First-principles data

## Co2AuSi4 (R-3m, #166), cadmium at the gold position (Cd_Au), 1 out of 4
r2SCAN+SOC results
energy of substitution: 0.31 eV